Computed values

otherwise H-saturated Si(001)(2×1), reaction AsH3(g) → AsH2* + H* (dissociative adsorption) at the two atoms of one dimer (bare Si and bare Si), 2.36 nm² cell | rev-vdW-DF2//r²SCAN+rVV10 (remark: r2SCAN+rVV10 missed its lab check on barriers) | activation barrier from the adsorbed state: 0.46 eV | apparent activation energy (TS relative to the separated reactants): -0.25 eV | activation energy for the back reaction: 2.16 eV
α-cristobalite SiO2(101) surface with a single-silanol density of 4.9 nm⁻², reaction O-SiH2(NHtBu)* + H → O-SiH2* + tBuNH2 (ligand's removal by a hydrogen atom; following O-H* + SiH2(NHtBu)2 → O-SiH2(NHtBu)* + tBuNH2; the grafted Si is bonded to one O of the surface), 1.63 nm² cell | RPBE//r²SCAN+rVV10 (remark: not checked against measurements; the saddle covers only part of the step) | activation barrier from the adsorbed state: 0.05 eV | apparent activation energy (TS relative to the separated reactants): 0.14 eV | reverse barrier from the adsorbed products: -0.03 eV | energetic span δE, max(Ej − Ei) with state j after state i, desorption included: 0.17 eV